First-principles data

At the r2SCAN+D4 level, HoTe₃ in Cmcm shows a shear modulus of 23 GPa and a Young's modulus of 59 GPa.
According to r2SCAN+rVV10, LaBi₃Ti₃O₁₂ in Pc has a shear modulus of 62 GPa and a Young's modulus of 155 GPa.
At the r2SCAN+rVV10 level, Zr₃AlO in Cmcm shows a shear modulus of 84 GPa and a Young's modulus of 212 GPa.
At the DFT-r2SCAN level, Li2SrGeS4 in I-42m shows a shear modulus of 26 GPa and a Young's modulus of 64 GPa.
According to DFT-r2SCAN, Nb₃Al₂C in P4₁32 has a shear modulus of 123 GPa and a Young's modulus of 307 GPa.
At the r2SCAN+rVV10 level, YInTe2 in R3m shows a shear modulus of 19 GPa and a Young's modulus of 47 GPa.
According to DFT-r2SCAN, C14 Laves phase TiFe₂ in P6₃/mmc has a shear modulus of 87 GPa and a Young's modulus of 218 GPa.
According to DFT-r2SCAN, Ti₄Zn₂O in C2/m has a shear modulus of 81 GPa and a Young's modulus of 203 GPa.